Simulation summary

According to PBEsol ΔSCF on r2SCAN+rVV10 geometries, an N atom (bonded to 2 C and Zr, and to Hf of the surface; N-C 1.46 to 1.48 Å, N-Zr 2.37 Å, N-surface Hf 2.37 Å) of intact adsorbed ZrCp(NMe2)3 on bare monoclinic HfO2(-111) (coverage 0.76 per nm²) (remark: its lab check passed, but had no case like this) has an EB(N 1s) (adsorbate-free surface E_vac = 0, calibrated to one experimental line) of 403.35 eV.